First-principles data

Calculations on rhombohedral CsSiBr₃ (R3m) with HSE06 yield a calculated minimum vertical gap between the valence and conduction bands of 1.56 eV.
With HSE06, we obtain for tetragonal Zn₄P₂Se (P4₂/nmc) a calculated minimum vertical gap between the valence and conduction bands of 1.72 eV.
Calculations on LiNbO3-type lithium osmate (R3c) with HSE06 yield a calculated minimum vertical gap between the valence and conduction bands of 2.00 eV.
Calculations on hexagonal Sr₃AsN (P6₃/mmc) with HSE06 yield a calculated minimum vertical gap between the valence and conduction bands of 1.23 eV, a ρ_calc of 4.43 g/cm^3 and a formation energy with respect to competing phases of 63 meV atom⁻¹.